Calculated properties

Formula	Symmetry	System	Theory	Remark	Result	experiment
iron silicide (Fe$_{6}$Si)	R-3m, #166	at p = 7.5 GPa	r²SCAN	-	density of states within about 0.2 eV of the Fermi level 0.593 states/eV per atom; spin polarisation near the Fermi level -35.99 %; largest spin moment on one atom 2.510 μB	-
TaAl2	P6422	on the lattice of TaRu2	r²SCAN	-	density of states within about 0.2 eV of the Fermi level 0.579 states/eV per atom	-
TiNi3	Pmmn	-	LDA	doubtful: the average over energy may be far from the value at the Fermi level itself, and can even change the other way	density of states within about 0.2 eV of the Fermi level 0.502 states/eV per atom	-
ruthenium aluminum boride (Ru$_{2}$AlB$_{2}$)	Cmmm, #65	fixed Fe$_{2}$AlB$_{2}$ cell	LDA	-	density of states within about 0.2 eV of the Fermi level 0.511 states/eV per atom	-
barium cadmium bismuth bromide (BaCdBiBr)	P4/nmm, #129	-	vdW-DF-C09	-	density of states within about 0.2 eV of the Fermi level 0.169 states/eV per atom	-
TaPCl	Cm	+2% biaxial strain in the (001) plane, other dimensions held	r²SCAN	-	density of states within about 0.2 eV of the Fermi level 0.244 states/eV per atom	-
CHf$_{4}$NSi$_{2}$	P-3m1, #164	-	MS1	-	density of states within about 0.2 eV of the Fermi level 0.313 states/eV per atom	-
intermetallic MnAu$_{5}$	Cmmm, #65	-	LDA	-	density of states within about 0.2 eV of the Fermi level 0.422 states/eV per atom; spin polarisation near the Fermi level -26.01 %; largest spin moment on one atom 3.929 μB	-
intermetallic Ba$_{2}$IrAu	R3m, #160	-	TM	-	density of states within about 0.2 eV of the Fermi level 0.732 states/eV per atom; mean Fermi velocity 2.128 10⁵ m/s	-
palladium platinum silver oxide (PdPt$_{2}$AgO$_{6}$)	Cmmm, #65	under biaxial strain of +0.8% in the (001) plane	WC	-	density of states within about 0.2 eV of the Fermi level 0.383 states/eV per atom	-
manganese cobalt germanide (MnCo$_{2}$Ge)	Fm-3m, #225	under biaxial strain of +0.8% in the (001) plane	HSE06	-	density of states within about 0.2 eV of the Fermi level 0.404 states/eV per atom; spin polarisation near the Fermi level -17.08 %; largest spin moment on one atom 3.611 μB	unstrained MnCo2Ge (L21, Fm-3m): ordered moment = 3.6 μB (for Mn)
YC	F-43m	-	r²SCAN	-	density of states within about 0.2 eV of the Fermi level 1.036 states/eV per atom; mean Fermi velocity 3.538 10⁵ m/s; energy relative to the Cmcm structure 431.3 meV/atom	-